First-principles data

B3LYP-D4/C-PCM gives the first transition state in the aqueous cleavage of the Sn-O bond of Sn(OH)3-OSn(OH)2CH3 (a cluster model of a tin-oxo resist) by HCl (3 further explicit waters, etchant at 1 mol/L, its parts already together, a path on which the metal first binds the new group; at this point: Sn-Cl forms) an internuclear distance of the scissile Sn–O bond to the leaving group of 2.227 Å, a magnitude of the imaginary wavenumber of 67 cm⁻¹, a forming Sn–Cl bond distance of 3.415 Å and an angle between the incoming and leaving groups at the reaction center of 62 degrees.